Simulation summary

Formula & Space group & Method & Remark & Magnetic moment per atom [μB/atom] \\
\hline
AuRuF$_7$ & P2$_1$/c & HSE06+D3 & - & 0.00 \\
ordered In$_{0.6}$Al$_{0.4}$N & P2$_1$ & DFT-r2SCAN & - & 0.00 \\
ordered Mg$_{1.5}$Zn$_{0.5}$Fe$_2$Pd$_3$Al$_3$ & P4/mmm & DFT-r2SCAN & - & 0.00 \\
Ti$_2$VCoZnSi & Cmcm & DFT-r2SCAN & the magnetic order is undecided & 0.02 \\
Nd$_2$FeIrO$_6$ & P2$_1$/c & DFT-r2SCAN & 4f moments left out & 0.00 \\
W$_2$S$_5$ & C2/c & r2SCAN+rVV10 & - & 0.00 \\
SrTi3Au5 & C2/m & DFT-r2SCAN & - & 0.00 \\
Mg10MnBi6Te2 & P3m1 & r2SCAN+rVV10 & - & 0.00 \\
DyAl$_2$PBr$_6$ & Ccce & r2SCAN+rVV10 & 4f moments left out & 0.00 \\
CaCdVO$_3$Te & P2$_1$/m & DFT-r2SCAN & the magnetic order is undecided & 0.14 \\
NaTlRhMo$_2$O$_3$(PO$_4$)$_3$ & Pmmn & r2SCAN+U & - & 0.00 \\
PtSn3O5 & P2/m & r2SCAN+rVV10 & - & 0.00 \\
trivanadium heptaoxide (V$_3$O$_7$) & C2/c & r2SCAN+U & the magnetic order is undecided & 0.10 \\
SbO2 & R3m & DFT-r2SCAN & - & 0.00 \\
BaNiC & P$\bar{3}$m1 & DFT-r2SCAN & the magnetic order is undecided & 0.05 \\
K$_2$NbSe$_3$ & C2/m & r2SCAN+rVV10 & the magnetic order is undecided & 0.17 \\